Calculated properties

corundum aluminum(III) oxide [R-3c], migration of the Si interstitial, charge state 0
functional: hybrid DFT (HSE06)
migration energy barrier Em parallel to the (0 0 1) plane: 2.21 eV

β-gallium sesquioxide [C2/m], V_Ga-mediated Ca_Ga diffusion, charge state -4
functional: DFT (r2SCAN)
remark: The guest and the vacancy have formal charges of one sign, so they may repel, and be kept together only by the definition; In r2SCAN a form with the empty site further from the guest, or the host further rearranged, lies up to 0.5 eV below the lowest compact form; The r2SCAN search in 90 sites also met a path whose top is at only about 1.8 eV
barrier to migration in the [0 1 0] direction: 2.16 eV
maximum E_saddle among steps that move the dopant: 1.54 eV
(2 0 -1) in-plane migration barrier (upper bound): 2.55 eV
Em (3D, upper bound): 2.98 eV

MgO [Fm-3m], Sn migration by the interstitial mechanism, rock-salt, charge +4
functional: DFT (r2SCAN)
Em (3D): 3.37 eV

diamond-cubic carbon, migration of the S interstitial, charge state 0
functional: hybrid DFT (HSE06)
Em (3D): 3.88 eV

4H-carborundum, V_Si-mediated B_Si diffusion, charge state 0, unpaired electrons: 1
functional: DFT (r2SCAN)
remark: this method missed its lab check
energy barrier for diffusion within the (0 0 1) plane: 6.41 eV

anatase titanium(IV) oxide, migration of the Ar interstitial, charge state 0
functional: CCSD(T) embedded in RPA+
remark: this method missed its lab check
Em (3D): 0.58 eV

zinc monoxide, migration of the In interstitial, charge state +3
functional: DFT (r2SCAN)
remark: r2SCAN's barrier changed by +0.34 eV from the smaller supercell to the larger, so it may not be converged in the cell's size; this method missed its lab check
energy barrier for diffusion within the (0 0 1) plane: 1.35 eV

aluminium nitride, N vacancy (V_N) diffusion, charge state +3
functional: DFT (r2SCAN)
remark: not checked against measurements
migration barrier for the second-shortest hop (3.11 Å): 3.15 eV

cuprite red copper oxide [Pn-3m], migration of the Pd interstitial, charge state 0
functional: DFT (r2SCAN)
Em (3D): 0.26 eV

germanium, migration of the Ta interstitial, charge state +2, unpaired electrons: 3
functional: RPA+ on r2SCAN's orbitals
Em (3D): 1.43 eV

α-quartz silicon(IV) oxide, V_O-mediated S_O diffusion, charge state 0
functional: DFT (r2SCAN)
remark: At the highest saddle the closed shell isn't the lowest electronic state; this method missed its lab check
ΔEm ([0 0 1] direction): 5.04 eV

rhombohedral lithium metatantalate [R3c], migration of the Pt interstitial, charge state 0
functional: hybrid DFT (HSE06)
barrier to migration in the [2 1 1] direction: 0.75 eV

tetragonal strontium titanium trioxide [I4/mcm], migration of the La interstitial, charge state +3
functional: hybrid DFT (HSE06)
remark: In r2SCAN a form with the displaced host atom further from the guest, or the host further rearranged, lies up to 0.8 eV below the lowest compact form
Em (3D): 1.69 eV

indium monoantimonide, In vacancy (V_In) diffusion, ion charge: 3, path: the easiest
functional: r2SCAN+rVV10 on a learned potential's paths
Em: 1.37 eV

hexagonal lanthanum sesquioxide [P-3m1], migration of the Li interstitial, charge state +1
functional: DFT (r2SCAN)
remark: The lowest form's or the saddle's largest moves, in the smaller cell and then in HSE06, add up to over 0.8 Å, so HSE06's value is less sure
migration energy barrier Em parallel to the (0 0 1) plane: 0.35 eV
Em (3D, upper bound): 1.33 eV

cadmium(II) telluride, migration of the C interstitial, charge state 0, unpaired electrons: 2
functional: hybrid DFT (HSE06)
remark: If the spin changes on the way, to 0 unpaired electrons, the barrier in r2SCAN could be as low as 0.78 eV; If the spin changes on the way, to 0 unpaired electrons, the barrier in HSE06 could be as low as 0.80 eV; In earlier runs, with structures that HSE06 relaxed itself, its barrier was 1.00 eV, so r2SCAN's may not suit this or the later methods; this method missed its lab check
Em (3D): 1.12 eV

monoclinic zirconium(IV) oxide [P2_1/c], V_Zr-mediated In_Zr diffusion, charge state -5
functional: hybrid DFT (HSE06)
remark: The guest and the vacancy have formal charges of one sign, so they may repel, and be kept together only by the definition
barrier to migration in the [0 0 1] direction: 2.15 eV
maximum E_saddle among steps that move the dopant: 1.74 eV

hexagonal Al3Tb5Ca [P6_3/mcm], migration of the Tb interstitial, path: the easiest
functional: r2SCAN on a learned potential's paths
Em: 0.56 eV

ZrCoRu2B [P4/mmm], Ru migration by the interstitial mechanism, path: the easiest
functional: r2SCAN on a learned potential's paths
Em: 1.04 eV

InGaAs2, Mn migration by the interstitial mechanism, ordered zinc-blende, charge +2, unpaired electrons: 5
functional: hybrid DFT (HSE06)
energy barrier for diffusion within the (0 0 1) plane: 0.79 eV

rhombohedral lanthanum aluminium oxide [R-3c], migration of the Ag interstitial, charge state +2, unpaired electrons: 1
functional: DFT (r2SCAN)
Em (3D): 1.87 eV

ZnS, Ta migration by the interstitial mechanism, zinc-blende, charge +2, unpaired electrons: 3
functional: hybrid DFT (HSE06)
remark: If the spin changes on the way, to 1 unpaired electrons, the barrier in r2SCAN could be as low as 1.21 eV; If the spin changes on the way, to 1 unpaired electrons, the barrier in HSE06 could be as low as 1.48 eV; this method missed its lab check
Em (3D): 1.65 eV

gallium monophosphide, migration of the Zn interstitial, charge state 0
functional: hybrid DFT (HSE06)
Em (3D): 1.17 eV

LiBr·H2O [Cmcm], H migration by the vacancy mechanism, charge: 1, path: the easiest
functional: HSE06 on a learned potential's paths
Em: 0.26 eV